First-principles data

r2SCAN+rVV10 run on cubic PdPtSi (space group F-43m), ε_biax = -1.5% in the (001) plane finished: density of states within about 0.2 eV of the Fermi energy = 0.323 states/eV per atom, Fermi velocity averaged over the Fermi surface = 8.712 10⁵ m/s